Calculated properties

Task: estimate the optB88-vdW//rev-vdW-DF2 result for the reaction CH2CH* → C2H2* + H* on Mo(110) (remark: not checked against measurements).
Answer: surface reaction energy ΔE, each adsorbate in its own cell -1.10 eV

Q: What does r²SCAN give for an H atom (of a hydroxyl; nearest O at 1.007 and 1.65 Å; its O has Ga at 1.88 Å (which has 4 O), In at 2.14 Å (5 O)) at interstitial H (charge +1; as a hydroxyl; nearest metals Ga at 2.4 Å, In at 2.7 Å, In at 2.7 Å, Ga at 3.0 Å and Zn at 3.3 Å) in amorphous In-Ga-Zn oxide (In:Ga:Zn = 1:3:2) (remark: such values missed their lab check, which had only other elements; a learned potential made the glass)?
A: The ²H quadrupole coupling constant C_Q is 0.177 MHz and the electric field gradient asymmetry parameter is 0.08.

Task: estimate the r²SCAN ΔSCF on r²SCAN+rVV10 geometries result for a Cl atom (bonded to Si; Cl-Si 2.26 Å) of intact adsorbed Si2Cl6 on bare Si(100), with buckled dimers (p(2×2)) (coverage 0.85 per nm²) (remark: its lab check passed, but had no case like this; at best metastable, as a reacted form is lower).
Answer: Cl 2p3/2 BE (vs. E_vac of the adsorbate-free surface, one-point calibration to experiment) 203.14 eV

Task: estimate the LDA result for a CuInP2S6-type monolayer of CuInP2S6 in its polar form (the polar form is taken with its dipole pointing up, doped by two symmetric gates, carriers at 300 K, atoms held fixed, steps are vacuum above minus below, each extrapolated to the plane midway between the outermost atoms) (remark: not checked against measurements).
Answer: potential step at a hole density of 10×10¹³ cm⁻² 455.0 mV, potential step at a hole density of 3×10¹³ cm⁻² 438.8 mV, potential step at a hole density of 1×10¹³ cm⁻² 416.5 mV, potential step at zero carrier density 397.3 mV, ΔV at ne = 1×10¹³ cm⁻² 390.8 mV and ΔV at ne = 3×10¹³ cm⁻² 377.8 mV

Q: What does transition-state theory on ωB97M(2)//PBE0-D3(BJ) give for the gas-phase reaction Sn(iPr)(NMe2)3 + HF → SnF(NMe2)3 + C3H8 (remark: not checked against measurements; the barrier from the reactants' complex may be much higher)?
A: The log10 k_eff (s⁻¹) per molecule at 100 Pa co-reactant pressure and 200 °C is -7.9, the log10 k_eff (s⁻¹) per molecule at 100 Pa co-reactant pressure and 300 °C is -6.0 and the log10 k_eff (s⁻¹) per molecule at 100 Pa co-reactant pressure and 400 °C is -4.7.

Q: What does LAK on r²SCAN geometries give for a Ga atom (bonded to 4 O; 3.37 Å from the defect) at an O vacancy (charge +2; the missing O was bonded to 1 Ga and 2 Zn; nearest metals Zn at 2.4 Å, Zn at 2.5 Å, Ga at 2.7 Å, In at 2.9 Å and Ga at 3.4 Å) in amorphous In-Ga-Zn oxide (In:Ga:Zn = 5:1:3) (remark: such values missed their lab check; a learned potential made the glass; the sign means little, as η is near 1)?
A: The ⁷¹Ga NMR quadrupolar coupling parameter C_Q is 14.5 MHz.

Q: What does LDA give for anatase TiO2 with 1 Be for Ti and 1 interstitial Be in 16 formula units (lowest arrangement found, stress-free, space group P1, the ideal anatase cell's axes a ≤ b, single domain at 0 K and fixed strain) (remark: the same calculation in r2SCAN+rVV10 missed its lab check; the cell is polar, so this may be a frozen ferroelectric's response)?
A: The mean static relative permittivity is 36.2, the zero-frequency relative permittivity along a is 36.9, the static permittivity εb is 48.4 and the c-axis static κ is 23.3.

Q: What does rev-vdW-DF2 give for the dissociation of adsorbed N₂O into adsorbed N₂ and O on Ru(0001) at an EtCp precoverage of 1.9 nm⁻² (1.59 nm² cell) (remark: this method missed its lab check on clean surfaces' barriers; the barrier may be too high, as the path starts above the reactants' lowest state; the saddle has no imaginary mode on a rigid slab; the saddle is mainly another motion than the bond's breaking)?
A: The activation energy (Ea) relative to the adsorbed reactant state is 0.58 eV, the reverse activation barrier from the separately adsorbed products is 3.06 eV and the ETS relative to the gas-phase reactant is -1.00 eV.

Q: What does r²SCAN-D4//ωB97X-D3(BJ) give for the gas-phase dissociative electron attachment e⁻ + SiF(OMe) → Si(OMe)⁻ + F (remark: not checked against measurements)?
A: The Eth (thermochemical, 0 K) is 5.78 eV.

Task: estimate the PBEsol ΔSCF on r²SCAN+rVV10 geometries result for a surface O atom (bonded to H and Hf, and to B of the adsorbate; 0.2 Å above the adsorbate-free surface's top heavy atom) beside reacted B2H6 (rearranged) on hydroxylated (1̄11) surface of monoclinic HfO₂ with 2.3 terminal and 2.3 bridging OH groups per nm² (coverage 0.76 per nm²) (remark: its lab check passed, but had no case like this; other products may be lower).
Answer: O 1s BE (vs. E_vac of the adsorbate-free surface, one-point calibration to experiment) 538.42 eV and O 1s binding energy shift relative to the substrate peak 3.07 eV

Task: estimate the r²SCAN result for interstitial H in non-crystalline In-Zn oxide of metal ratio In:Zn = 1:3 (charge -1, with H bonded to Zn at 1.64 Å, Zn at 1.92 Å, In at 2.29 Å, and 2.66 Å from the nearest O) (remark: a learned potential made the glass; this method's wavenumbers just missed their lab check).
Answer: highest hydrogen mode frequency, harmonic 1460 cm-1 and Bader charge of the hydrogen atom -0.46 e

Task: estimate the r²SCAN result for an O atom (bonded to 2 Ga and 1 Zn; 2.03 Å from the defect) at an O vacancy holding one H (charge -1; as H on metal; the missing O was bonded to 2 Ga and 1 Zn; nearest metals In at 1.8 Å, Zn at 2.1 Å, Ga at 2.7 Å, In at 3.0 Å and Ga at 3.1 Å) in a-In–Ga–Zn–O with cation ratio In:Ga:Zn = 1:1:2 (remark: not checked against measurements; a learned potential made the glass; it may ionize in a larger cell; metals trap two of the electrons, and in HSE06 such forms are almost never as stable as charge +1; without the cell's charged background, about 0.2 eV higher per unit of positive charge; with the core hole its sign may differ).
Answer: initial-state oxygen 1s core-electron binding energy minus its mean value in the film without defects -0.43 eV and O 1s binding energy shift without final-state effects, relative to the same atom in the absence of the defect -0.36 eV

Q: What does r²SCAN+rVV10 give for a bilayer of MoSSe (Se-Mo-S from the bottom) on WSe2 in AbA CaC stacking (sites lettered from the bottom, anions in capitals, strained to a common lattice) (remark: not checked against measurements)?
A: The E − E(AbA BcB) is 0.65 meV per unit cell, the interlayer spacing d (between the facing atomic planes) is 3.302 angstrom, the out-of-plane potential difference (top minus bottom, in vacuum) is -721.0 mV, the interlayer shear mode (SM) frequency for rigid layers is 15.5 cm-1, the layer-breathing phonon frequency with the layers treated as rigid is 27.8 cm-1 and the electron transfer from the bottom layer to the top layer is -0.29 ×10¹² cm⁻².

Task: estimate the ωB97M-V//r²SCAN+rVV10 result for the reaction OH* + CF3COOH → O2CCF3* + H2O (surface group's replacement) on hydroxylated m-ZrO₂(1̄11), OH_br density = 4.5 nm⁻² (br = bridging) (1.33 nm² cell) (remark: not checked against measurements; a barrierless path may exist; a higher saddle may lie on the way; a lower path may exist; the product isn't quite the equation's; the saddle covers only a later part of the step).
Answer: barrier height with respect to the start of the path 0.04 eV, transition-state energy relative to the separated reactants -1.75 eV, ΔE‡_rev (adsorbed products) 0.25 eV and ΔE‡_overall, largest rise from any state to a subsequent one, desorption step included 0.99 eV

Task: estimate the r²SCAN-D4//ωB97X-D3(BJ) result for an intermediate in the gas-phase reaction RhCl(CO)₂ + SiHCl₃ → Rh(SiCl₃)(CO)₂ + HCl (singlet, whose only reacting bonds are the old Rh-Cl and the new Rh-Si, off the path) (remark: not checked against measurements).
Answer: relative enthalpy ΔH at 298 K (isolated reactants taken as zero) -76.7 kJ/mol

Task: estimate the HSE06 on r²SCAN+rVV10 geometries result for the perovskite phase of CaHfO₃ ((001) film at +2% biaxial strain, space group P21/m) (remark: not checked against measurements).
Answer: calculated band gap 6.10 eV

Task: estimate the LAK on r²SCAN geometries result for an O atom (bonded to 3 Ga; 3.68 Å from the defect) at interstitial H (charge -1; as H on metal; nearest metals Ga at 1.5 Å, Ga at 2.0 Å, Ga at 3.2 Å, Zn at 3.3 Å and Ga at 3.6 Å) in amorphous Ga-Zn-O with Ga:Zn = 5:1 (remark: such values missed their lab check; a learned potential made the glass; usually not the lowest form at this charge; includes a lasting rearrangement of the glass).
Answer: C_Q(¹⁷O) 4.93 MHz

Q: What does rev-vdW-DF2 give for an adlayer of atomic I on Si-terminated PtSi(011) (axes b < a < c) (1.58 nm² cell) (remark: not checked against measurements; lies above a mixture of thinner and denser layers in rev-vdW-DF2)?
A: The average formation energy per adsorbate at a coverage of 8.9 nm⁻², relative to gas-phase I2 is -0.91 eV.

Q: What does r²SCAN give for interstitial O neighboring interstitial O in cubic yttrium oxide (Ia3̄) (charge 0, atom: O with 1 O at 1.47 Å and 3 Y at 2.22 to 2.42 Å, part of the defect)?
A: The net Bader charge on O in the ground state is -0.71 e and the change in O Bader charge relative to the perfect crystal is 0.76 e.

Task: estimate the r²SCAN result for an O atom (bonded to 1 Ga and 2 Zn; 3.26 Å from the defect) at an O vacancy (charge 0; the missing O was bonded to 1 Ga and 2 Zn; nearest metals Ga at 1.5 Å, Zn at 1.7 Å, Zn at 2.8 Å, In at 3.1 Å and Ga at 3.6 Å) in amorphous InGaZnO4 of low density (4.75 g/cm³) (remark: not checked against measurements; a learned potential made the glass; with the core hole its sign may differ).
Answer: initial-state oxygen 1s core-electron binding energy minus its mean value in the film without defects -0.43 eV and O 1s binding energy shift without final-state effects, relative to the same atom in the absence of the defect -0.03 eV

Q: What does ωB97X-D3(BJ) give for gaseous CoCl2⁺ (quintet, cation of: cobalt dichloride)?
A: The Hirshfeld partial charge on cobalt is 0.78 e, the charge on each chlorine atom by Hirshfeld partitioning is 0.11 e, the Hirshfeld atomic spin population of cobalt is 3.00 and the Hirshfeld spin on each Cl is 0.50.

Task: estimate the binary-encounter-Bethe (BEB) theory on Hartree-Fock orbitals with an ωB97M-V threshold result for gaseous RhF(NH2) (name: amidofluororhodium) (remark: not checked against measurements; its ionization threshold is unsure; Hartree-Fock's electronic state may differ from DFT's; a ground state's spin is unsure).
Answer: total ionisation cross section σ_ion for 10 eV electrons 0.0468 Å², total ionisation cross section σ_ion for 12 eV electrons 0.263 Å², total ionisation cross section σ_ion for 15 eV electrons 0.838 Å², total ionisation cross section σ_ion for 20 eV electrons 2.36 Å², total ionisation cross section σ_ion for 30 eV electrons 4.84 Å² and total ionisation cross section σ_ion for 50 eV electrons 7.15 Å²

Task: estimate the r²SCAN+rVV10 result for the reaction BuNH2 → C4H10N* + H* (by N-H scission, opening one of the surface's Si-O bonds; BuNH2 = butylamine) on methylated a-SiO₂ slab modeling SiOCH, bearing 2.8 Si-CH₃ groups and 1.4 OH groups per nm² (1.45 nm² cell) (remark: one patch of a glass that a learned potential made; the slab may have a lower form).
Answer: H–O separation at the saddle point for the bond that forms 1.70 angstrom, N–Si separation at the saddle point for the bond that forms 1.90 angstrom, N–H separation at the saddle point for the bond that breaks 1.04 angstrom, O–Si separation at the saddle point for the bond that breaks 2.45 angstrom and TS imaginary frequency (lower bound) 152 cm-1

Q: What does rev-vdW-DF2 give for CH₂CNCH₂ adsorbed on RhAl(110) exposing both Al and Rh atoms (remark: this method missed its lab check)?
A: The formation energy referenced to gas-phase CH₄, NH₃ and H₂ is 3.79 eV.